DFT results

PBEsol on rescaled r²SCAN geometries gives Fᵢ in Nb₂N (diniobium nitride) (P3̄1m) (alternative low-energy configuration, F coordinated to 6 Nb and 2 N, 2.17 Å from the closest Nb site of the defect-free lattice) (remark: not checked against measurements) an E − E_ref (no ZPE, ref. = most stable site in r2SCAN, with F adjacent to 4 Nb + 3 N) of 0.11 eV.
r2SCAN meta-GGA predicts that interstitial O in TaSi2 (P6222) (another low site, O next to 2 Si and 2 Ta, 1.40 Å from the nearest ideal Si site) (remark: not checked against measurements) has an E − E_ref (no ZPE, ref. = most stable site in r2SCAN, with O adjacent to 2 Si) of 0.14 eV.